Calculated properties

* Rb₄O (rubidium oxide) (No. 55): PBEsol intrinsic (phonon-limited) resistivity along the easy transport direction at 300 K 7.73 μΩ-cm, resistivity anisotropy ρ_max/ρ_min 4.22, phonon-limited electrical resistivity at 77 K from the Ziman formula 3.20 μΩ-cm, phonon-limited temperature coefficient of resistivity α (300 K) 0.348 % per K, Drude scattering time τ at 300 K 54.8 fs, ħω_p (PBEsol) 2.42 eV
* HgPtO₃ (mercury platinum oxide) (No. 51), temperature: 300: Boltzmann equation in PET-MAD, on a structure that the potential relaxed and DFT didn't coherence (tunnelling) conductivity normalised to total κL at 300 K (BTE, MLIP force constants) 0.90 %, four-phonon scattering fraction for heat-carrying phonons at 300 K (BTE, MLIP) 6.8 %, phonon mean-free-path at a normalised accumulated thermal conductivity of 0.5 at 300 K (Peierls–Boltzmann equation, ML interatomic potential) 32.4 nm, lattice thermal conductivity along the a axis at 300 K from the Boltzmann transport equation with a machine learning interatomic potential 17.18 W/mK, κL along b at 300 K (BTE, MLIP) 26.73 W/mK, lattice contribution to the c-axis thermal conductivity at 300 K from Boltzmann transport theory with a machine learning potential (MLP) 7.31 W/mK
* GaSiSe (No. 166), temperature: 300: r²SCAN+rVV10 κL along c at 300 K (r2SCAN-BTE) 2.38 W/mK
* Li2CrO3 (C2/c): r²SCAN+U rigidity modulus 48 GPa, elastic modulus (E) 122 GPa
* LiSr₂As (lithium strontium arsenide) (No. 160): r²SCAN+rVV10 largest atomic magnetic moment 0.06 μB, μ_0M_s 0.00 T, spin polarization ratio at the Fermi energy (absolute value) 0.00 %, energy change from FM to the most stable non-FM ordering -48 meV per magnetic atom
* PtAlSn intermetallic (No. 216): r2SCAN hyperbolic bandwidth 0.00 eV, C* (CIE L*C*h) 24, perceptual lightness L* 62, a* 23, CIELAB b* -8, smallest eigenvalue of the plasma frequency tensor 7.24 eV
* TlCuO (thallium copper oxide) (No. 15): r²SCAN+U calculated electronic band gap 1.31 eV
* orthoferrite SmFeO3 (Pnma): r²SCAN+U rigidity modulus 88 GPa, elastic modulus (E) 228 GPa
* BaSrMgP₂ (barium strontium magnesium phosphide) (No. 36): r²SCAN+rVV10 highest principal lattice thermal conductivity (LTC) at 300 K from an r2SCAN phonon BTE calculation 3.92 W/mK
* LiBaGaP₂ (lithium barium gallium phosphide) (No. 119), (105) slab: r2SCAN (remark: may be polar) surface energy σ 0.69 J/m²
* ZnAlGeN₃ (No. 21): r2SCAN ρ_calc 5.22 g/cm^3, E_hull (compound itself excluded from the hull) 36 meV/atom, atomization energy per atom 4.62 eV atom⁻¹
* IrSi₃As₃ (No. 31): r2SCAN total magnetic moment per atom 0.00 Bohr magnetons per atom